Simulation summary

r2SCAN+rVV10 run on α-cristobalite SiO2(101) surface with 4.9 single silanols/nm², etch step (*O)3SiH + HF(g) + H2O(g) → (*O)2SiHF + *OH + H2O(g) (HF breaking the Si-O back bond, with H2O as the proton's relay), computational cell spanning 1.63 nm² in the surface plane (remark: charges from the smooth valence density) finished: Bader charge on the reacting Si in the TS = 3.13 e, Bader charge on the reacting F in the TS = -0.87 e
HSE run on D0a MoNi3, r2SCAN-optimized geometry with lattice parameters a < c < b finished: Sharvin conductance per unit area through the (001) plane = 0.408 ×10¹⁵ S/m², Sharvin conductance per unit area through the (100) plane = 0.408 ×10¹⁵ S/m², Sharvin conductance per unit area through the (010) plane = 1.21 ×10¹⁵ S/m², Sharvin conductance per unit area through the (110) plane = 0.813 ×10¹⁵ S/m², Sharvin conductance per unit area through the (101) plane = 0.427 ×10¹⁵ S/m², Sharvin conductance per unit area through the (011) plane = 0.839 ×10¹⁵ S/m²
r2SCAN on HSE06 geometries run on monoclinic ZrO2 (P21/c), Fe on Zr's site, charge +1, spin 5/2, about C1 symmetry, nucleus: O with 1 Fe at 1.80 Å and 2 Zr at 2.17 to 2.21 Å, 1.8 Å from the atom with the most spin finished: ¹⁷O CQ = -4.19 MHz, N↑ − N↓ in the atom's Voronoi cell = 0.178 electrons
r2SCAN on r2SCAN+rVV10 geometries run on a free-standing (-201) film of 2 cation layers cut from θ (C2/m) Al2O3, indexed on a 11.8 × 2.9 × 5.6 Å cell, bare (remark: not checked against measurements; the film left that phase as it relaxed, and what it became depends on the search) finished: surface excess energy per unit area relative to the parent crystal, averaged over both sides = 1.043 J/m^2, energy relative to the bulk α (corundum, R-3c) phase = 723.4 meV per cation, unsigned vacuum potential jump ΔV_vac between opposite faces = 1.66 eV
ωB97X-D3(BJ) run on gaseous TiF4(py), name: tetrafluoro(pyridine)titanium finished: ∠(F–Ti–N)_max = 179 degrees
RPBE run on CaF2 (Fm-3m), fluorite-type structure, in shear on (111) along [11-2], other stresses relaxed (remark: the same calculation in r2SCAN missed its lab check; in r2SCAN an instability sets in before the peak) finished: ideal shear strength (first maximum of the true stress) = 4.66 GPa
r2SCAN+rVV10 run on tetragonal P42/nmc Hf0.5Zr0.5O2 with Al substituting 6.25% of the cation sites and charge-compensating vacancies on 1.56% of the O sites, zero external stress, random alloy modelled by one Hf15Zr15Al2O63 SQS (remark: not checked against measurements; the tetragonal cell is distorted, and is tetragonal only on average; the cell is held, and may deform if free) finished: mean electronic dielectric constant = 4.80
r2SCAN-D4//ωB97X-D3(BJ) run on the gas-phase dissociation GaH(OH) → GaH + OH (remark: not checked against measurements) finished: BDE at 0 K = 3.09 eV